Calculated properties

compound & space group & system & functional & remark & result \\
\hline
monoclinic hafnium oxide & P21/c, no. 14 & V_Hf-Si_Hf pair & HSE06 hybrid DFT & Si_Hf–v_Hf(-4) may not be converged; Si_Hf–v_Hf can rearrange into a lower defect & magnetic moment (q = -4) 0 μB \\
wurtzite AlN & P63mc & Ge on Al's site next to Ge on Al's site & HSE06 hybrid DFT & - & magnetic moment (q = +2) 0 μB; magnetic moment (q = 0) 0 μB \\
HfZrO4 & Pc & La on Zr's site next to a vacancy of O, an ordered alloy & HSE06 hybrid DFT & - & magnetic moment (q = +2) 1 μB; magnetic moment (q = +1) 0 μB; magnetic moment (q = 0) 1 μB; magnetic moment (q = -1) 0 μB; magnetic moment (q = -3) 0 μB \\
2H-molybdenum disulfide & P63/mmc, no. 194 & V_Mo-W_Mo pair & HSE06 hybrid DFT & W_Mo–v_Mo(-3) may not be converged & magnetic moment (q = -3) 1 μB \\
monoclinic gallium oxide & - & Zn_Ga-Ti_Ga pair & HSE06 hybrid DFT & - & magnetic moment (q = +2) 2 μB; magnetic moment (q = +1) 1 μB; magnetic moment (q = 0) 0 μB; magnetic moment (q = -1) 1 μB \\
theta-alumina & - & N_O-F_O pair & HSE06 hybrid DFT & - & magnetic moment (q = +2) 0 μB; magnetic moment (q = +1) 1 μB; magnetic moment (q = 0) 0 μB; magnetic moment (q = -2) 0 μB \\
m-zirconia & - & V_Zr-Ti_Zr pair & HSE06 hybrid DFT & some electrons of Ti_Zr–v_Zr(-5) may be the host's own; Ti_Zr–v_Zr(-5) may not be converged; Ti_Zr–v_Zr can rearrange into a lower defect & magnetic moment (q = -5) 1 μB \\
wurtzite beryllium oxide & P63mc, no. 186 & F_O-F_O pair & HSE06 hybrid DFT & - & magnetic moment (q = +2) 0 μB; magnetic moment (q = 0) 0 μB; magnetic moment (q = -2) 0 μB \\
alpha-quartz silica & - & Li_i-Zr_Si pair & HSE06 hybrid DFT & - & magnetic moment (q = +1) 0 μB; magnetic moment (q = 0) 1 μB \\
β-silicon nitride & - & V_Si-C_Si pair & HSE06 hybrid DFT & C_Si–v_Si(-4) may not be converged; C_Si–v_Si can rearrange into a lower defect & magnetic moment (q = -4) 0 μB \\
α-gallium nitride & - & P_N-Be_Ga pair & HSE06 hybrid DFT & Be_Ga–P_N(+5) can rearrange into a lower defect; Be_Ga–P_N(+5) has rearranged away from the named sites; Be_Ga–P_N(+5) may not be converged; Be_Ga–P_N can rearrange into a lower defect & magnetic moment (q = +5) 0 μB \\
monoclinic InGaZnO4 (IGZO) & P2/m, no. 10 & H_i-V_Ga pair, ordered alloy phase & HSE06 hybrid DFT & the host may rearrange around v_Ga–H_i(+1) & magnetic moment (q = +1) 1 μB \\